DFT results

TiRh4Al5 [P4/mmm]
functional: HSE06
density of states N(E) averaged over approximately EF ± 0.2 eV: 0.219 states/eV per atom

rhombohedral AgCo [R-3m], +0.8% biaxial strain in the (0001) plane
functional: LDA
density of states N(E) averaged over approximately EF ± 0.2 eV: 1.212 states/eV per atom
mean Fermi speed: 3.081 10⁵ m/s
DOS spin polarization near EF: -74.75 %
maximum local spin moment: 1.666 μ_B
magnetocrystalline anisotropy energy (positive for an easy axis): -0.087 meV atom⁻¹
Ku: -1.050 MJ/m³

hexagonal NbCsCl3 [P63/mmc]
functional: PBEsol
remark: doubtful: the k-mesh, or the interpolation on it, may be too coarse
density of states N(E) averaged over approximately EF ± 0.2 eV: 0.093 states/eV per atom

cubic PdBa4 [Pm-3m]
functional: r2SCAN+rVV10
density of states N(E) averaged over approximately EF ± 0.2 eV: 0.800 states/eV per atom

monoclinic HgPbSSe [P2/m]
functional: TPSS
density of states N(E) averaged over approximately EF ± 0.2 eV: 0.238 states/eV per atom

tetragonal MoTa6 [I4/mmm], at 1.5 GPa
functional: revTPSS
density of states N(E) averaged over approximately EF ± 0.2 eV: 1.180 states/eV per atom

TaNbPd3 [P4mm]
functional: r2SCAN
density of states N(E) averaged over approximately EF ± 0.2 eV: 0.608 states/eV per atom

tetragonal Pd2Pt2Ba2As3 [I-4m2]
functional: HSE12s
density of states N(E) averaged over approximately EF ± 0.2 eV: 0.302 states/eV per atom

ScIn4 [P21/m]
functional: r2SCAN
density of states N(E) averaged over approximately EF ± 0.2 eV: 0.423 states/eV per atom

hexagonal AlTi4SiC2 [P-6m2]
functional: HSE06
density of states N(E) averaged over approximately EF ± 0.2 eV: 0.291 states/eV per atom

tetragonal Ag2PtMg3 [P4/mmm]
functional: r2SCAN
density of states N(E) averaged over approximately EF ± 0.2 eV: 0.306 states/eV per atom

rhombohedral GaTa2C [R-3m]
functional: PBEsol+SOC
density of states N(E) averaged over approximately EF ± 0.2 eV: 0.472 states/eV per atom
mean Fermi speed: 4.754 10⁵ m/s

tetragonal MnV5Si2 [P-4m2], +0.75% uniaxial strain along [001]
functional: mBEEF
density of states N(E) averaged over approximately EF ± 0.2 eV: 0.630 states/eV per atom

monoclinic Sn2MoWY2C [Cm]
functional: LDA
density of states N(E) averaged over approximately EF ± 0.2 eV: 0.369 states/eV per atom

trigonal Ti3AsO2 [P-3m1]
functional: PBEsol
density of states N(E) averaged over approximately EF ± 0.2 eV: 0.800 states/eV per atom

Hf3B4 [Immm], at 15 GPa
functional: v2-sregTM
remark: doubtful: the average over energy may be far from the value at the Fermi level itself, and can even change the other way
density of states N(E) averaged over approximately EF ± 0.2 eV: 0.362 states/eV per atom

Pd4Ag2ZnCd [P4/mmm]
functional: WC
density of states N(E) averaged over approximately EF ± 0.2 eV: 0.260 states/eV per atom

orthorhombic Ta5Sc [Cmmm], at 1 GPa
functional: r2SCAN+SOC
density of states N(E) averaged over approximately EF ± 0.2 eV: 1.245 states/eV per atom
relative enthalpy ΔH vs. the Cm polymorph: -79.77 meV atom⁻¹

hexagonal MgNb4C2As [P-6m2]
functional: BEEF-vdW
density of states N(E) averaged over approximately EF ± 0.2 eV: 0.396 states/eV per atom

T′-lanthanum cuprate [I4/mmm], +5.4% shear strain between [001] and [110]
functional: r2SCAN
density of states N(E) averaged over approximately EF ± 0.2 eV: 0.109 states/eV per atom
elastic strain energy: 6.173 meV atom⁻¹
shear stress τ: 2.554 GPa

orthorhombic AuCuPt2Mn4 [C222]
functional: BEEF-vdW
density of states N(E) averaged over approximately EF ± 0.2 eV: 0.396 states/eV per atom
DOS spin polarization near EF: -5.96 %
maximum local spin moment: 3.681 μ_B

Ti2InN [R3m]
functional: PBEsol
density of states N(E) averaged over approximately EF ± 0.2 eV: 0.583 states/eV per atom
mean Fermi speed: 2.581 10⁵ m/s

cubic PtTlF3 [Pm-3m]
functional: TM
density of states N(E) averaged over approximately EF ± 0.2 eV: 0.264 states/eV per atom

tetragonal Al4Au3La2Ge [P-4m2], -2% uniaxial strain along [100]
functional: r2SCAN-L
density of states N(E) averaged over approximately EF ± 0.2 eV: 0.383 states/eV per atom